Computed values

Within r²SCAN, Ruddlesden-Popper dicalcium manganate (space group I4<sub>1</sub>/acd) is found to have an elongation of the equilibrium shape of 1, a flatness of the equilibrium shape of 1.21, a share of the equilibrium shape on its main form of face of 39 %, a mean surface energy of the equilibrium shape of 1.073 J/m², a formation energy of a 5 nm particle of -2.712 eV per atom and a sphericity of the equilibrium shape of 0.86.

Within r²SCAN+rVV10, In<sub>8</sub>BiAs<sub>7</sub> (space group F-43m) is found to have an elongation of the equilibrium shape of 1, a flatness of the equilibrium shape of 1, a share of the equilibrium shape on its main form of face of 89 %, a mean surface energy of the equilibrium shape of 0.629 J/m², a formation energy of a 5 nm particle of -0.147 eV per atom and a sphericity of the equilibrium shape of 0.93.

Within r²SCAN+rVV10, LiGe (space group I41/a) is found to have an elongation of the equilibrium shape of 1.18, a flatness of the equilibrium shape of 1, a share of the equilibrium shape on its main form of face of 28 %, a mean surface energy of the equilibrium shape of 0.714 J/m², a formation energy of a 5 nm particle of -0.208 eV per atom and a sphericity of the equilibrium shape of 0.95.

Within r²SCAN+rVV10, Ge<sub>5</sub>Se<sub>6</sub> (space group C2/m) is found to have an elongation of the equilibrium shape of 1.01, a flatness of the equilibrium shape of 1.05, a share of the equilibrium shape on its main form of face of 15 %, a mean surface energy of the equilibrium shape of 0.319 J/m², a formation energy of a 5 nm particle of -0.114 eV per atom and a sphericity of the equilibrium shape of 0.95.

Within r²SCAN+rVV10, Rb<sub>2</sub>Hf<sub>3</sub>Te<sub>6</sub> (space group C2/m) is found to have an elongation of the equilibrium shape of 1, a flatness of the equilibrium shape of 1.09, a share of the equilibrium shape on its main form of face of 48 %, a mean surface energy of the equilibrium shape of 0.337 J/m², a formation energy of a 5 nm particle of -0.967 eV per atom and a sphericity of the equilibrium shape of 0.87.

YTi<sub>2</sub>Ga<sub>4</sub> (space group I4/mmm) was studied in r²SCAN, where its elongation of the equilibrium shape equals 1, its flatness of the equilibrium shape equals 1.12, its mean surface energy of the equilibrium shape equals 1.47 J/m², its formation energy of a 5 nm particle equals -0.405 eV per atom and its sphericity of the equilibrium shape equals 0.96.

Within r²SCAN, YZrSn (space group P4/nmm) is found to have an elongation of the equilibrium shape of 1, a flatness of the equilibrium shape of 1.636, a share of the equilibrium shape on its main form of face of 46 %, a mean surface energy of the equilibrium shape of 1.07 J/m², a formation energy of a 5 nm particle of -0.466 eV per atom and a sphericity of the equilibrium shape of 0.87.

Within r²SCAN+rVV10, Pd<sub>2</sub>S<sub>3</sub> (space group Pmmn) is found to have an elongation of the equilibrium shape of 1.36, a flatness of the equilibrium shape of 5.52, a share of the equilibrium shape on its main form of face of 76 %, a mean surface energy of the equilibrium shape of 0.32 J/m² and a formation energy of a 5 nm particle of -0.217 eV per atom.

YZrGa3 (space group Cmcm) was studied in r²SCAN, where its elongation of the equilibrium shape equals 1.13, its flatness of the equilibrium shape equals 1, its mean surface energy of the equilibrium shape equals 1.391 J/m², its formation energy of a 5 nm particle equals -0.500 eV per atom and its sphericity of the equilibrium shape equals 0.93.

LiEu<sub>2</sub>Hg (space group P4/mmm) was studied in r²SCAN+rVV10, where its elongation of the equilibrium shape equals 1, its flatness of the equilibrium shape equals 1.24, its share of the equilibrium shape on its main form of face equals 20 %, its mean surface energy of the equilibrium shape equals 0.696 J/m², its formation energy of a 5 nm particle equals -0.156 eV per atom and its sphericity of the equilibrium shape equals 0.95.

KGdTe<sub>2</sub> (space group R-3m) was studied in r²SCAN+rVV10, where its elongation of the equilibrium shape equals 1, its flatness of the equilibrium shape equals 1.03, its share of the equilibrium shape on its main form of face equals 83 %, its mean surface energy of the equilibrium shape equals 0.42 J/m², its formation energy of a 5 nm particle equals -1.507 eV per atom and its sphericity of the equilibrium shape equals 0.84.

FeCo<sub>4</sub>Al<sub>3</sub> (space group P4/mmm) was studied in r²SCAN, where its elongation of the equilibrium shape equals 1.01, its flatness of the equilibrium shape equals 1, its mean surface energy of the equilibrium shape equals 2.43 J/m², its formation energy of a 5 nm particle equals -0.222 eV per atom and its sphericity of the equilibrium shape equals 0.93.

Mg<sub>7</sub>In<sub>5</sub> (space group C2/m) was studied in r²SCAN, where its elongation of the equilibrium shape equals 1.12, its flatness of the equilibrium shape equals 1.07, its share of the equilibrium shape on its main form of face equals 33 %, its mean surface energy of the equilibrium shape equals 0.511 J/m², its formation energy of a 5 nm particle equals 0.011 eV per atom and its sphericity of the equilibrium shape equals 0.91.

Within r²SCAN+rVV10, EuGe2-type calcium disilicide is found to have an elongation of the equilibrium shape of 1.11, a flatness of the equilibrium shape of 1, a share of the equilibrium shape on its main form of face of 28 %, a mean surface energy of the equilibrium shape of 0.888 J/m², a formation energy of a 5 nm particle of -0.277 eV per atom and a sphericity of the equilibrium shape of 0.94.

Within r²SCAN, wolframite indium tantalate (space group P2/c) is found to have an elongation of the equilibrium shape of 1.35, a flatness of the equilibrium shape of 1.16, a share of the equilibrium shape on its main form of face of 34 %, a mean surface energy of the equilibrium shape of 1.20 J/m², a formation energy of a 5 nm particle of -2.513 eV per atom and a sphericity of the equilibrium shape of 0.91.

cubic Sc<sub>3</sub>In was studied in r²SCAN, where its elongation of the equilibrium shape equals 1, its flatness of the equilibrium shape equals 1, its share of the equilibrium shape on its main form of face equals 67 %, its mean surface energy of the equilibrium shape equals 1.204 J/m², its formation energy of a 5 nm particle equals -0.137 eV per atom and its sphericity of the equilibrium shape equals 0.92.

Within r²SCAN+rVV10, sulvanite copper niobium sulfide is found to have an elongation of the equilibrium shape of 1, a flatness of the equilibrium shape of 1, a mean surface energy of the equilibrium shape of 0.684 J/m² and a formation energy of a 5 nm particle of -0.581 eV per atom.

Hf2NbC2 (space group C2/c) was studied in r²SCAN, where its elongation of the equilibrium shape equals 1.07, its flatness of the equilibrium shape equals 1.005, its share of the equilibrium shape on its main form of face equals 60 %, its mean surface energy of the equilibrium shape equals 2.12 J/m², its formation energy of a 5 nm particle equals -0.530 eV per atom and its sphericity of the equilibrium shape equals 0.84.

Y<sub>2</sub>Tc<sub>3</sub>Si<sub>4</sub> (space group P2<sub>1</sub>/c) was studied in r²SCAN, where its elongation of the equilibrium shape equals 1.02, its flatness of the equilibrium shape equals 1.12, its share of the equilibrium shape on its main form of face equals 21 %, its mean surface energy of the equilibrium shape equals 1.741 J/m², its formation energy of a 5 nm particle equals -0.534 eV per atom and its sphericity of the equilibrium shape equals 0.95.

Within r²SCAN+rVV10, Zr<sub>2</sub>Ta<sub>3</sub>Ge<sub>4</sub> (space group P2<sub>1</sub>/c) is found to have an elongation of the equilibrium shape of 1.02, a flatness of the equilibrium shape of 1.056, a share of the equilibrium shape on its main form of face of 17 %, a mean surface energy of the equilibrium shape of 2.14 J/m², a formation energy of a 5 nm particle of -0.416 eV per atom and a sphericity of the equilibrium shape of 0.96.

Ca2Zn5Ge (space group Cmcm) was studied in r²SCAN+rVV10, where its elongation of the equilibrium shape equals 1.01, its flatness of the equilibrium shape equals 1.056, its share of the equilibrium shape on its main form of face equals 39 %, its mean surface energy of the equilibrium shape equals 1.11 J/m², its formation energy of a 5 nm particle equals -0.200 eV per atom and its sphericity of the equilibrium shape equals 0.96.

D019 Co3Pt (space group P63/mmc) was studied in r²SCAN, where its elongation of the equilibrium shape equals 1.023, its flatness of the equilibrium shape equals 1, its share of the equilibrium shape on its main form of face equals 40 %, its mean surface energy of the equilibrium shape equals 2.23 J/m², its formation energy of a 5 nm particle equals 0.093 eV per atom and its sphericity of the equilibrium shape equals 0.95.

Within r²SCAN+rVV10, Cu<sub>2</sub>HfTe<sub>3</sub> (space group C2/m) is found to have an elongation of the equilibrium shape of 1.4, a flatness of the equilibrium shape of 1.52, a share of the equilibrium shape on its main form of face of 34 %, a mean surface energy of the equilibrium shape of 0.47 J/m², a formation energy of a 5 nm particle of -0.445 eV per atom and a sphericity of the equilibrium shape of 0.84.

Within r²SCAN+rVV10, Y5In2O (space group Pnma) is found to have an elongation of the equilibrium shape of 1.04, a flatness of the equilibrium shape of 1.05, a share of the equilibrium shape on its main form of face of 16 %, a mean surface energy of the equilibrium shape of 1.157 J/m², a formation energy of a 5 nm particle of -0.883 eV per atom and a sphericity of the equilibrium shape of 0.96.